Computed values

| Compound | Symmetry | Case | Functional | Remark | Result |
|---|---|---|---|---|---|
| HfO$_{2}$($\bar{1}$11) (monoclinic, clean surface) | - | Cl atom (bonded to 2 Hf of the surface) of reacted SOCl2 (split into ClOS (on Hf and O) and Cl (on Hf)), coverage 0.76 per nm² | r2SCAN on r2SCAN+rVV10 geometries | other products may be lower | Bader charge of Cl (ground state) -0.67 e; Bader charge of Cl (with the core hole, counting its charge) 0.02 e; adsorbate's gain of Bader electrons with the core hole (which overstates the charge transfer) 0.24 |
| adsorbate-free Al (111) facet | - | Cl atom (bonded to W) of intact adsorbed WCl5, coverage 0.91 per nm² | r2SCAN on r2SCAN+rVV10 geometries | may be in another magnetic state; a charge-transfer final state, so the main line may lie higher | Bader charge of Cl (with the core hole, counting its charge) 0.02 e; adsorbate's gain of Bader electrons with the core hole (which overstates the charge transfer) 0.91 |
| Cl-capped Si(111) with Cl bonded 1:1 to the top-layer Si atoms | - | Cl atom (bonded to Si of the surface) of reacted ClF3 (split into Cl (on Si), 2 × F (on Si) and Cl2FSi (with Cl2Si from the slab, with no bond to the surface)), coverage 0.87 per nm² | r2SCAN on r2SCAN+rVV10 geometries | other products may be lower | Bader charge of Cl (ground state) -0.72 e; Bader charge of Cl (with the core hole, counting its charge) -0.07 e; adsorbate's gain of Bader electrons with the core hole (which overstates the charge transfer) 0.37 |
| bare, unpassivated (101) surface of the anatase polymorph of TiO$_{2}$ | - | Cl atom (bonded to Si, and to Ti of the surface; one of 2 alike) of intact adsorbed SiH2Cl2, coverage 0.86 per nm² | r2SCAN on r2SCAN+rVV10 geometries | at best metastable, as a reacted form is lower | Bader charge of Cl (ground state) -0.73 e; Bader charge of Cl (with the core hole, counting its charge) 0.01 e; adsorbate's gain of Bader electrons with the core hole (which overstates the charge transfer) 0.10 |
| bare amorphous Al2O3 | - | Cl atom (in BCl2; bonded to B) of reacted BCl3 (split into BCl2 (on Al and O) and Cl (on Al)), coverage 0.90 per nm² | r2SCAN on r2SCAN+rVV10 geometries | one small patch, and a learned potential made the glass; other products may be lower | Bader charge of Cl (ground state) -0.71 e; Bader charge of Cl (with the core hole, counting its charge) 0.06 e; adsorbate's gain of Bader electrons with the core hole (which overstates the charge transfer) 0.17 |
| RhSi (rhodium silicide) | Pnma | V_Si–Cl complex, Cl next to 6 Rh and 2 Si | DFT-r2SCAN | - | Bader charge of Cl -0.48 e; Bader volume of Cl 15.1 Å³ |